We ran r2SCAN on vacancy-ordered double perovskite Cs<sub>2</sub>TiCl<sub>6</sub> (at 6 GPa) and found that its electron effective mass is 1.98 m0.
We ran PBE on SrMn2O4 (C2/c) (+0.5% uniaxial strain along [100]) (remark: doubtful) and found that its electron effective mass is 1.37 m0.
We ran PBE on NaLiTaNbO<sub>6</sub> (R3) (+3.6% biaxial strain in the (0001) plane, other dimensions held) and found that its electron effective mass is 1.24 m0.
When Mg3CdO4 (C2/m) is calculated with PBEsol, the electron effective mass is 0.28 m0.
We ran revPBE+D3(BJ) on MgSn<sub>3</sub>Zn<sub>2</sub>O<sub>6</sub> (Pm) (remark: doubtful) and found that its electron effective mass is 0.82 m0.
When a two-dimensional (2D) nanosheet of InS (on the lattice of InSe) is calculated with PBE (remark: doubtful), the electron effective mass is 0.46 m0.
We ran LDA on GeSi<sub>2</sub>O<sub>6</sub> (C2) (+0.8% uniaxial strain along [100]) and found that its electron effective mass is 0.59 m0.
We ran PW91 on Li<sub>2</sub>PtF<sub>6</sub> (P4<sub>2</sub>/mnm) (+3% biaxial strain in the (001) plane) (remark: doubtful) and found that its electron effective mass is 2.45 m0.
When β-CrPO<sub>4</sub> (-1.5% biaxial strain in the (001) plane) is calculated with r2SCAN (remark: not the ground state), the electron effective mass is 1.40 m0.
We ran LDA on MgHfO<sub>3</sub> (I4/mcm) and found that its electron effective mass is 0.33 m0.
When Nowotny–Juza LiZnP (+2.25% uniaxial strain along [110]) is calculated with SCAN, the electron effective mass is 0.33 m0.
We ran WC on ZrO2 (Pca21) (-3% biaxial strain in the (001) plane, other dimensions held) and found that its electron effective mass is 1.05 m0.